Computed values

Task: estimate the r2SCAN ΔSCF on r2SCAN+rVV10 geometries result for an O atom (bonded to S, and to Ru of the surface) of intact adsorbed SOCl2 on O-precovered Ru(0001) (0.25 ML, hcp sites, 2×2) (coverage 0.99 per nm²) (remark: at best metastable, as a reacted form is lower).
Answer: core-level O 1s binding energy (from the Fermi level, calibrated to one measured line) 531.81 eV

Q: What does PBEsol ΔSCF on r2SCAN+rVV10 geometries give for a surface O atom (bonded to Ga, and to Mo of the adsorbate; 1.0 Å above the adsorbate-free surface's top heavy atom) beside reacted MoF6 (split into F4Mo (on Ga and O) and 2 × F (on Ga)) on pristine β-Ga2O3(010) (coverage 0.73 per nm²) (remark: its lab check passed, but had no case like this; the surface is metastable, as it has a lower form; other products may be lower; less sure, as electrons probably drifted into a level that the hole pulls down)?
A: The core-level O 1s binding energy (from the vacuum level of the adsorbate-free surface, calibrated to one measured line) is 538.21 eV and the core-level O 1s binding-energy shift (relative to the substrate's own line) is 1.78 eV.

Q: What does PBEsol ΔSCF on r2SCAN+rVV10 geometries give for a surface O atom (bonded to H and Hf, and to Mo of the adsorbate; accepting an H bond from O; 0.1 Å above the adsorbate-free surface's top heavy atom) beside intact adsorbed Mo(NtBu)2(NMe2)2 on hydroxylated m-HfO2(-111) slab with 2.3 singly coordinated and 2.3 bridge-bonded OH groups per nm² of surface (coverage 0.57 per nm²) (remark: its lab check passed, but had no case like this)?
A: The core-level O 1s binding energy (from the vacuum level of the adsorbate-free surface, calibrated to one measured line) is 536.39 eV and the core-level O 1s binding-energy shift (relative to the substrate's own line) is 1.04 eV.

Q: What does r2SCAN ΔSCF on r2SCAN+rVV10 geometries give for a surface O atom (bonded to 3 Zn, and to Sn of the adsorbate; 0.1 Å below the adsorbate-free surface's top heavy atom) beside the adsorbed product of the step Sn(NMe2)4 → Sn(NMe2)3* + NMe2* on unfunctionalized (10-10) face of ZnO in the wurtzite structure (coverage 0.75 per nm²) (remark: its lab check passed, but had no case like this; the product may have lower forms)?
A: The core-level O 1s binding energy (from the vacuum level of the adsorbate-free surface, calibrated to one measured line) is 535.54 eV, the core-level O 1s binding-energy shift (relative to the substrate's own line) is 0.07 eV, the initial-state part of the O 1s shift (relative to the substrate's own line) is 0.05 eV and the final-state (screening) part of the O 1s shift (relative to the substrate's own line) is 0.02 eV.

Task: estimate the r2SCAN ΔSCF on r2SCAN+rVV10 geometries result for a surface O atom (bonded to H and Si, and to Ga of the adsorbate; donating an H bond to O; 0.1 Å below the adsorbate-free surface's top heavy atom) beside the adsorbed product of the step O-GaEt2* + O3 → O-GaEt(OOOEt)* (earlier: GaEt3 binds at O-H and loses Et as C2H6) on (101) surface of α-cristobalite SiO2 with a single-silanol density of 4.9 nm⁻² (coverage 0.61 per nm²) (remark: its lab check passed, but had no case like this; the product may have lower forms).
Answer: core-level O 1s binding energy (from the vacuum level of the adsorbate-free surface, calibrated to one measured line) 539.39 eV, core-level O 1s binding-energy shift (relative to the substrate's own line) 1.42 eV, initial-state part of the O 1s shift (relative to the substrate's own line) 1.32 eV and final-state (screening) part of the O 1s shift (relative to the substrate's own line) 0.10 eV

Task: estimate the r2SCAN ΔSCF on r2SCAN+rVV10 geometries result for an O atom (bonded to H and C; donating an H bond to O) of intact adsorbed hexafluoroacetylacetone (enol) on pristine platinum (111) substrate (coverage 0.94 per nm²) (remark: its lab check passed, but had no case like this).
Answer: core-level O 1s binding energy (from the Fermi level, calibrated to one measured line) 532.00 eV

Task: estimate the PBEsol ΔSCF on r2SCAN+rVV10 geometries result for a surface O atom (bonded to 2 Ti, and to Mo of the adsorbate; 0.9 Å below the adsorbate-free surface's top heavy atom) beside intact adsorbed MoO2Cl2 on (001)-oriented anatase TiO2 after surface hydroxylation (4.7 × 10¹⁴ terminal OH groups/cm²) (coverage 0.78 per nm²) (remark: its lab check passed, but had no case like this; the real surface's full reconstruction is left out).
Answer: core-level O 1s binding energy (from the vacuum level of the adsorbate-free surface, calibrated to one measured line) 536.50 eV and core-level O 1s binding-energy shift (relative to the substrate's own line) 0.81 eV

Q: What does HSE06 ΔSCF on r2SCAN+rVV10 geometries give for a surface O atom (bonded to H and 2 Al, and to Al of the adsorbate; donating 2 H bonds to O; level with the adsorbate-free surface's top heavy atom; one of 2 alike) beside the adsorbed product of the step O-AlMeCl* + O3 → O-AlCl(OOOMe)* (earlier: AlMe2Cl monomer binds at O-H and loses Me as CH4) on α-Al2O3 (0001) (hydroxylated, bridging OH: 15.3 nm⁻²) (coverage 0.73 per nm²) (remark: its lab check passed, but had no case like this; the product may have lower forms)?
A: The core-level O 1s binding energy (from the vacuum level of the adsorbate-free surface, calibrated to one measured line) is 536.44 eV and the core-level O 1s binding-energy shift (relative to the substrate's own line) is 2.29 eV.

Q: What does r2SCAN ΔSCF on r2SCAN+rVV10 geometries give for an O atom (bonded to H and O, and to Si of the surface) of intact adsorbed H2O2 on pristine β-Si3N4(0001) (coverage 0.67 per nm²) (remark: its lab check passed, but had no case like this; the surface is metastable, as it has a lower form; at best metastable, as a reacted form is lower; less sure, as electrons probably drifted into a level that the hole pulls down)?
A: The core-level O 1s binding energy (from the vacuum level of the adsorbate-free surface, calibrated to one measured line) is 541.05 eV.

Task: estimate the PBEsol ΔSCF on r2SCAN+rVV10 geometries result for an O atom (bonded to H and C, and to Zr of the surface; donating an H bond to O) of intact adsorbed BuOH on hydroxylated m-ZrO2(-111) at a bridging OH coverage of 4.5 nm⁻² (coverage 0.75 per nm²) (remark: its lab check passed, but had no case like this; a bond of the surface opens).
Answer: core-level O 1s binding energy (from the vacuum level of the adsorbate-free surface, calibrated to one measured line) 537.18 eV and core-level O 1s binding-energy shift (relative to the substrate's own line) 2.35 eV